Simulation summary

With PBEsol, we obtain for Br3I3Rb2S [#160] a lattice parameter a of 7.643 Å and a length of lattice vector c of 18.42 Å.
Calculations on a substitutional Zn impurity at the In site (site 2 of 2) in AlGaIn2Sb4 [#156] (1 out of 8) with PBE yield a lattice parameter a of 4.498 Å, a length of lattice vector c of 14.92 Å, an average nearest-neighbor distance at the 4-coordinate dopant site of 2.658 Å and a ΔV_atom/V_atom of -1.803 %.
Calculations on a substitutional Sb impurity at the Te site in S4SeTeZn6 [#156] (1 out of 4) with PBEsol yield a lattice parameter a of 3.886 Å, a length of lattice vector c of 19.31 Å, an average nearest-neighbor distance at the 4-coordinate dopant site of 2.532 Å and a ΔV_atom/V_atom of -0.495 %.
Calculations on a substitutional Si impurity at the Al site in Al2CuIr [#47] (6.25% Si doping, -3% biaxial strain in the (100) plane) with PBE yield a lattice parameter a of 2.907 Å, a b-axis lattice constant of 3.189 Å, a length of lattice vector c of 5.851 Å, an average nearest-neighbor distance at the 14-coordinate dopant site of 2.766 Å and a ΔV_atom/V_atom of 0.980 %.
Calculations on a substitutional Sb impurity at the Si site (next to 3 Ge and 1 Si) in ordered Ge0.4Si0.6 [#2] (1 out of 18) with PBEsol yield a lattice parameter a of 3.945 Å, a b-axis lattice constant of 5.533 Å, a length of lattice vector c of 10.42 Å, an average nearest-neighbor distance at the 4-coordinate dopant site of 2.615 Å and a ΔV_atom/V_atom of 1.727 %.
With PBEsol, we obtain for As4Be2GeSi [#82] a lattice parameter a of 5.359 Å and a length of lattice vector c of 10.74 Å.
Calculations on O substituting for N in HfWN2 [P-6m2] (1 in 18) with r²SCAN yield a lattice parameter a of 2.933 Å, a length of lattice vector c of 5.889 Å, an average nearest-neighbor distance at the 6-coordinate dopant site of 2.270 Å and a ΔV_atom/V_atom of 0.109 %.
With PBEsol, we obtain for Ca substituting for Sr in SrC2N2S2 [C2/c] (1 in 4) a lattice parameter a of 9.858 Å, a b-axis lattice constant of 6.464 Å, a length of lattice vector c of 7.922 Å, an average nearest-neighbor distance at the 4-coordinate dopant site of 2.497 Å and a ΔV_atom/V_atom of -2.565 %.